* B2O3 (Cc): derived from r2SCAN and from diffusion Monte Carlo on cohesion (with LDA's fixed nodes) DMC cohesive energy density 0.905 eV/Å³
* B6O (R-3m): derived from r2SCAN and from diffusion Monte Carlo on cohesion (with LDA's fixed nodes) DMC cohesive energy density 0.864 eV/Å³
* ScAlO3 perovskite (Pnma): derived from r2SCAN and from diffusion Monte Carlo on cohesion (with LDA's fixed nodes) DMC cohesive energy density 0.735 eV/Å³
* MgB2O4 (P21/c, No. 14): derived from r2SCAN and from diffusion Monte Carlo on cohesion (with LDA's fixed nodes) DMC cohesive energy density 0.794 eV/Å³